First-principles data

compound	space group	functional	result
Fr₂RbYbF₆	Fm3̄m	r²SCAN	4p orbital population per Rb atom (occupied states) 6.0; barycentre of the filled part of the Rb 4p band referenced to the valence band edge Ev -8.64 eV; 5d orbital population per Yb atom (occupied states) 1.1; barycentre of the filled part of the Yb 5d band referenced to the valence band edge Ev -3.73 eV; 4f orbital population per Yb atom (occupied states) 13; barycentre of the filled part of the Yb 4f band referenced to the valence band edge Ev -1.08 eV
CaPd₂P	Cmcm	r²SCAN	Re εr at 633 nm wavelength -1.5; ε2 at 633 nm 12
Y₂CoPt₃Si₄	P4̄m2	r²SCAN	nearest-neighbour Co–Si distance 2.40 Å; nearest-neighbour Pt–Si distance 2.40 Å; nearest-neighbour Y–Si distance 3.13 Å
Sr₃Al₄Sn₂	P6̄2m	r²SCAN	dNN(Al–Al) 2.89 Å; nearest-neighbour Al–Sn distance 3.03 Å; nearest-neighbour Sr–Al distance 3.16 Å
Mg3ZnO4	Cmmm	r²SCAN shifted to the HSE06 gap	n (E ∥ a, λ = 589 nm) 1.79; b-axis refractive index at 589 nm 1.79; refractive index n in the crystallographic c direction at λ = 589 nm 1.78
C₁₂H₈N₆O₂S	C2/c	r²SCAN+rVV10	E_above_hull 352 meV per atom; atomization energy per atom 5.10 eV atom⁻¹; density ρ 1.69 g/cm³
CrNi₅Pt₆	Immm	r²SCAN	d ln M/d ln V 1.24; bulk modulus of elasticity 222 GPa
CoNi₁₄As	Amm2	r²SCAN	D(EF) 1.07 per eV per atom
Sc₂Ni₃Si₅	Ibam	r²SCAN	11 component of the elastic stiffness tensor in Voigt notation 229 GPa; 12 component of the elastic stiffness tensor in Voigt notation 136 GPa; 13 component of the elastic stiffness tensor in Voigt notation 110 GPa; 22 component of the elastic stiffness tensor in Voigt notation 239 GPa; 23 component of the elastic stiffness tensor in Voigt notation 102 GPa; 33 component of the elastic stiffness tensor in Voigt notation 217 GPa
β-MnB	-	r²SCAN	D(EF) 0.19 per eV per atom
Co₂MnIn	P4/mmm	r²SCAN	bare intraband plasma frequency ħω_p 3.20 eV; lowest bare plasma energy over all polarisations 1.41 eV; lowest plasmon energy ħω_pl 13.48 eV; opaque-surface solar absorptance α_sol 47 %; T_lum (film thickness 10 nm) 26 %; width of the hyperbolic frequency range 0.01 eV
CaBiMnO5	P21/c	r²SCAN+U	total magnetic moment per atom 0.25 μB per atom